Calculated properties

When GeInSe [R-3m] is calculated with r2SCAN+rVV10, the principal EFG component V_zz at the In site is -12.0 ×10²¹ V/m², the asymmetry parameter of the electric field gradient at In is 0.00, the magnitude of the In quadrupole coupling constant is 225 MHz, the highest-frequency In NQR line is 37.5 MHz, the principal EFG component V_zz at the Ge site is -1.01 ×10²¹ V/m² and the asymmetry parameter of the electric field gradient at Ge is 0.00.
We ran DFT-r2SCAN on Al3Hf2Zn [P63/mmc] and found that its principal EFG component V_zz at the Hf site is -8.27 ×10²¹ V/m², its asymmetry parameter of the electric field gradient at Hf is 0.00, its magnitude of the Hf quadrupole coupling constant is 674 MHz, its highest-frequency Hf NQR line is 144 MHz, its principal EFG component V_zz at the Zn site is 3.47 ×10²¹ V/m² and its asymmetry parameter of the electric field gradient at Zn is 0.00.